CaV$_{2}$O$_{5}$ (Pmmn), Cr substitutional on vanadium, 1 in 8 by HSE06 hybrid DFT (remark: not the ground state; doubtful: it includes the strain energy of another functional's geometry) -> substitution energy 2.78 eV